r2SCAN+U run on LiMo2O4 in Imma finished: frequency of the lowest-lying optical mode = 99 cm⁻¹